DFT results

Ba3Ga4O9 in R-3m by r2SCAN (remark: doubtful) => direction-averaged hole mass mh (harmonic mean) 1.521 m_0
Mg2Zn2STe3 in Pmm2 by PBEsol => direction-averaged hole mass mh (harmonic mean) 0.478 m_0, Hill shear modulus 17.58 GPa, Hill-averaged Young's modulus 46.82 GPa, largest normal-mode wavenumber at the simulation cell's Brillouin-zone center 335.9 cm⁻¹, alloy formation enthalpy from the Pmm2 parent compounds Mg4STe3 and Zn4STe3 19.06 meV per atom, Poisson's ratio νH in the Hill approximation 0.332
Ba3OS2 in P-3m1 by r2SCAN => direction-averaged hole mass mh (harmonic mean) 0.706 m_0
Ba2MgTeO6 in Fm-3m by rSCAN (remark: doubtful) => direction-averaged hole mass mh (harmonic mean) 1.315 m_0
Na4IrO4 in C2/m by HSE06 (remark: doubtful) => direction-averaged hole mass mh (harmonic mean) 2.893 m_0
B5N4P in I-4 by GFN1-xTB (tight binding) => direction-averaged hole mass mh (harmonic mean) 0.814 m_0, Hill shear modulus 267.5 GPa, Hill-averaged Young's modulus 622.9 GPa, elastic tensor component C11 630.4 GPa, elastic tensor component C12 124.3 GPa
Ga3AlSeTe5 in Cm by r2SCAN => direction-averaged hole mass mh (harmonic mean) 0.719 m_0
Ba2Mg3O5 in Immm by PBEsol => direction-averaged hole mass mh (harmonic mean) 0.825 m_0, Hill shear modulus 59.07 GPa, Hill-averaged Young's modulus 149.3 GPa, largest normal-mode wavenumber at the simulation cell's Brillouin-zone center 542.3 cm⁻¹, Poisson's ratio νH in the Hill approximation 0.264, polycrystalline P-wave velocity 6.045 km/s
BeZnTe2 in I-42d by PBEsol+D3 => direction-averaged hole mass mh (harmonic mean) 0.250 m_0
CuZn2AlTe4 in I-42m by PBEsol => direction-averaged hole mass mh (harmonic mean) 0.237 m_0, Hill shear modulus 24.92 GPa, Hill-averaged Young's modulus 64.78 GPa, elastic tensor component C11 75.43 GPa, elastic tensor component C12 42.82 GPa, elastic tensor component C13 43.26 GPa
InAl5P6 in R3 by LDA => direction-averaged hole mass mh (harmonic mean) 0.391 m_0
RbKNa2Se2 in P4mm by r2SCAN (remark: doubtful) => direction-averaged hole mass mh (harmonic mean) 1.328 m_0
Ba4SbI5 in C2/m by r2SCAN => direction-averaged hole mass mh (harmonic mean) 0.798 m_0
Mg2GeO4 in Imma by optPBE-vdW (remark: doubtful) => direction-averaged hole mass mh (harmonic mean) 2.466 m_0
MgZn3STe3 in Pmm2 by MS0 (remark: doubtful) => direction-averaged hole mass mh (harmonic mean) 0.377 m_0
Ba2CdSb2 in Cmc2_1 by PBEsol+D3(BJ) => direction-averaged hole mass mh (harmonic mean) 0.216 m_0
MgCdZn2Se3S in Cm by PBEsol => direction-averaged hole mass mh (harmonic mean) 0.322 m_0, Hill shear modulus 21.24 GPa, Hill-averaged Young's modulus 56.90 GPa, largest normal-mode wavenumber at the simulation cell's Brillouin-zone center 337.7 cm⁻¹, alloy formation enthalpy from the I-42m parent compounds MgCdZn2Se4 and MgCdZn2S4 3.527 meV per atom, Poisson's ratio νH in the Hill approximation 0.340
AgPbCl3 in Pm by PBEsol (remark: doubtful) => direction-averaged hole mass mh (harmonic mean) 1.173 m_0
CsLi2Sb in Fm-3m by LDA => direction-averaged hole mass mh (harmonic mean) 0.206 m_0
BaSbBiO6 in P312 by r2SCAN+D3(BJ)-ATM (remark: doubtful) => direction-averaged hole mass mh (harmonic mean) 5.139 m_0
KTaF6 in Fm-3m by LDA (remark: doubtful) => direction-averaged hole mass mh (harmonic mean) 8.890 m_0
cubic perovskite cesium magnesium trichloride in Pm-3m by LDA (remark: doubtful) => direction-averaged hole mass mh (harmonic mean) 1.128 m_0
Sr2SeH2 in P-3m1 by optB88-vdW => direction-averaged hole mass mh (harmonic mean) 0.556 m_0
MgZn4STe4 in I-4 by r2SCAN => direction-averaged hole mass mh (harmonic mean) 0.330 m_0